First-principles data

formula, space group, functional, result
Co3Al3Si4, No. 229, r2SCAN, interband imaginary permittivity ε″ at 3 eV 15; interband imaginary permittivity ε″ at 5 eV 16
Y2Ni4Ge3Sb, No. 115, r2SCAN, mean atomic volume 16.6 Å³/atom
TaRu7, No. 187, r2SCAN, smallest ruthenium–ruthenium separation d_min 2.65 Å; closest Ta–Ru contact distance 2.71 Å
Zr3PN6, Cmc21, r2SCAN, ⟨V_Bader⟩(Zr) 10.6 Å³; ⟨V_Bader⟩(P) 3.6 Å³; ⟨V_Bader⟩(N) 13.4 Å³
PaHTe2, R3m, r2SCAN+rVV10, energy offset between the first and second valence bands 0.35 eV
LaNiIrAs2, No. 129, r2SCAN, magnitude of CQ(Ni) 3.91 MHz; highest nuclear quadrupole resonance frequency of nickel 1.95 MHz
C5H9LuN2O8, No. 20, r2SCAN+rVV10, ⟨V_Bader⟩(N) 17.2 Å³; ⟨V_Bader⟩(H) 4.5 Å³; ⟨V_Bader⟩(Lu) 11.4 Å³; ⟨V_Bader⟩(C) 6.4 Å³; ⟨V_Bader⟩(O) 15.0 Å³
Ti, No. 63, r2SCAN, Ti 3d projected DOS at the Fermi level (states/eV per Ti atom) 0.86
Pt3Bi4, No. 12, r2SCAN, interband imaginary permittivity ε″ at 0.5 eV 79; interband imaginary permittivity ε″ at 0.75 eV 69; interband imaginary permittivity ε″ at 1 eV 61; interband imaginary permittivity ε″ at 1.25 eV 43; interband imaginary permittivity ε″ at 1.5 eV 31; interband imaginary permittivity ε″ at 2 eV 21
SrCaPd4, No. 216, r2SCAN, mean atomic volume 19.5 Å³/atom
LaCo2Ga, R-3m, r2SCAN, interband imaginary permittivity ε″ at 3 eV 11; interband imaginary permittivity ε″ at 5 eV 5.9
Ca3AuSn2, No. 123, r2SCAN, shear modulus 25.7 GPa; Young's modulus E 65.3 GPa; Poisson's ratio 0.27; mass density 5.80 g cm⁻³; bulk modulus 46.9 GPa; universal elastic anisotropy index 0.10
Mg7Sn2Bi2, Cmmm, r2SCAN, closest Mg–Sn contact distance 2.71 Å; closest Mg–Bi contact distance 3.01 Å
Ba2Rh3PtSb4, P-4m2, r2SCAN, Ba 5d projected DOS at the Fermi level (states/eV per Ba atom) 0.44; Rh 4d projected DOS at the Fermi level (states/eV per Rh atom) 0.64; Pt 5d projected DOS at the Fermi level (states/eV per Pt atom) 0.43; Sb 5s projected DOS at the Fermi level (states/eV per Sb atom) 0.037; Sb 5p projected DOS at the Fermi level (states/eV per Sb atom) 0.44
Sr2MgIr2, No. 71, r2SCAN, absolute local spin moment on Ir including SOC 0.22 Bohr magnetons; total spin moment M_spin with spin–orbit coupling (SOC) 0.42 μB per formula unit
KNaO, P4/nmm, r2SCAN, slope of Eg versus pressure 138 meV/GPa; theoretical bandgap volume deformation potential αV -5.85 eV; theoretical hydrostatic deformation potential of the lowest direct gap (dE/d ln V) -6.16 eV; bulk modulus 42.4 GPa